DFT results

BaV$_{10}$O$_{15}$ in Cmce, #64 | r²SCAN+U shifted to the HSE06 gap | calculated onset above band gap: 0.02 eV | onset of direct absorption at 10 per μm: 2.04 eV | direct absorption at 589 nm: 18 per μm | efficiency of an ideal solar cell 0.5 μm thick by direct absorption: 25.2 %
C$_{22}$H$_{13}$BrO$_{3}$ in P$\bar{1}$, #2 | r²SCAN+rVV10 | electron mass (at 8° from a): 4.3 m_e | electron mass (at 15° from the normal to the ab plane): 18 m_e | electron mass (at 19° from b): 46 m_e
MgZrAl in P-62m | r²SCAN | volume: 19.9 Å³ per atom
Y$_{4}$Pt$_{3}$Ga in Pmm2, #25 | r²SCAN | formation energy: -1.19 eV per atom
BaNiCuGa in R3m, #160 | r²SCAN | electrons per atom (filled shells, Ga 4s): 1.4 | band centre from the Fermi level (filled shells, Ga 4s): -6.81 eV | electrons per atom (filled shells, Ga 4p): 3.0 | band centre from the Fermi level (filled shells, Ga 4p): -2.65 eV
K$_{2}$CeCuF$_{8}$ in P$\bar{1}$, #2 | HSE06 | sizes of the largest moments within atomic spheres (Cu): 0.80 μB
CaPdScO$_{4}$ in C2/c, #15 | r²SCAN | mean Bader basin volume (Ca): 11.8 Å³ | mean Bader basin volume (Pd): 13.5 Å³ | mean Bader basin volume (Sc): 8.4 Å³ | mean Bader basin volume (O): 13.7 Å³
BaCaZn$_{2}$Ge$_{2}$ in P$\bar{3}$m1, #164 | r²SCAN | elastic constant (C11): 126 GPa | elastic constant (C12): 21.2 GPa | elastic constant (C13): 29.6 GPa | elastic constant (C33): 61.0 GPa | elastic constant (C44): 36.7 GPa | elastic constant (C14): 7.1 GPa